Calculated properties

Formula & Case & Method & Slab HOMO energy vs. vacuum before reaction [eV] & Slab ε$_{LUMO}$ referenced to the vacuum level (before reaction) [eV] & Change in the supercell dipole moment along the outward surface normal from the pre-reaction surface to the TS [e Å] \\
\hline
(101) face of α-cristobalite (SiO$_{2}$) bearing 4.9 single silanols (≡Si–OH) per square nanometre & reaction O-W(NtBu)2(NMe2)* + H2O + H2O → O-W(NtBu)2(OH)* + HNMe2 + H2O (co-reactant's ligand exchange; following O-H* + W(NtBu)2(NMe2)2 → O-W(NtBu)2(NMe2)* + HNMe2; the grafted W is bonded to one O of the surface), 1.63 nm² cell & r²SCAN+rVV10 & -5.58 & -1.39 & 0.28 \\